Ni-substituting P at the [001] symmetric tilt Σ5 (310) grain boundary in CsCl-type NiAl, on a Ni site at a distance of 2.0 Å from the grain boundary plane, 1 solute atom per 0.78 nm² of boundary / r²SCAN (remark: not checked against measurements) / segregation energy from a substitutional site in bulk NiAl (negative if bound): -0.57 eV